## Ce-doped polar orthorhombic Hf0.5Zr0.5O2 (Pca2₁) with Ce on 9.38% of cation sites, no applied stress, random alloy modelled by one Zr15Hf14Ce3O64 SQS, single-domain, axis convention: 1 the longest axis, 3 parallel to P on the fluorite-referenced branch
LDA results
remark: not checked against measurements
elastic constant C44: 85 GPa
elastic constant C55: 88 GPa
elastic constant C66: 124 GPa

## polar o-Hf0.5Zr0.5O2 with 9.38% of the cations replaced by Sr and 4.69% of the O sites left vacant as compensation, no applied stress, random alloy modelled by one Zr15Hf14Sr3O61 SQS, single-domain, axis convention: 1 the longest axis, 3 parallel to P on the fluorite-referenced branch
HSE06 results
remark: not checked against measurements
elastic constant C44: 73 GPa
elastic constant C55: 54 GPa
elastic constant C66: 82 GPa

## polar orthorhombic (Pca21) Hf0.5Zr0.5O2 with Gd on 3.12% of the cation sites and Ta on 3.12% of the cation sites, stress-free, one quasi-random Hf15Zr15GdTaO64 cell, single domain, axis 1 the long one and 3 along the polarization as counted from fluorite
HSE06 results
remark: not checked against measurements
elastic constant C44: 93 GPa
elastic constant C55: 84 GPa
elastic constant C66: 126 GPa

## polar orthorhombic (Pca21) Hf0.5Zr0.5O2 with Sc on 12.5% of the cation sites and Ta on 12.5% of the cation sites, stress-free, one quasi-random Hf12Zr12Sc4Ta4O64 cell, single domain, axis 1 the long one and 3 along the polarization as counted from fluorite
LDA results
remark: not checked against measurements
elastic constant C44: 90 GPa
elastic constant C55: 95 GPa
elastic constant C66: 135 GPa